Simulation summary

## TaAl2 in No. 62, neutral O interstitial (O(i)), 24-atom cell, Ta-rich
r2SCAN+D3(BJ)-ATM results
remark: doubtful: it includes the strain energy of another functional's geometry
formation energy: -2.28 eV